Calculated properties

Fe2TmO4 (R-3m, rhombohedral), (10-14) surface plane, terminated by O over FeO | r2SCAN | displacement of surface oxygen atoms away from the middle of the slab -0.33 Å
BaSi2-type strontium digermanide, (101) surface plane, terminated by SrGe2 over Ge, from the bulk band edges | r2SCAN | electron affinity 3.37 eV